- MoO2Br2 on the Si-terminated (110) surface of Mo3Si precovered with 5.9 I/nm², surface cell area 1.35 nm²: r2SCAN+rVV10//rev-vdW-DF2 (remark: the same calculation in rev-vdW-DF2 missed its lab check on clean surfaces; the layer rearranges into a higher form than its reference, and a lower one may exist; it may split as it lands) change in adsorption energy from the clean surface (positive if weaker) 2.72 eV
- HCHO adsorbed on Ir(111) with a precoverage of 2.9 PF3 nm⁻², surface cell area 1.03 nm²: rev-vdW-DF2 (remark: this method missed its lab check on clean surfaces; an adsorbed state may be short-lived) change in adsorption energy from the clean surface (positive if weaker) 0.00 eV
- HCO* on O-precovered Ru(0001), 5.9 O nm⁻², surface cell area 1.02 nm²: RPBE//rev-vdW-DF2 (remark: the same calculation in rev-vdW-DF2 missed its lab check on clean surfaces; an adsorbed state may be short-lived) change in adsorption energy from the clean surface (positive if weaker) 0.11 eV
- Mo(C6H6)* on O-precovered Mo(321), 16.2 O nm⁻², surface cell area 1.11 nm²: rev-vdW-DF2 (remark: this method missed its lab check on clean surfaces; an adsorbed state may be short-lived; an adsorbate's ring lies on the surface, and has nearly left its metal; it binds differently on the clean surface) change in adsorption energy from the clean surface (positive if weaker) 0.74 eV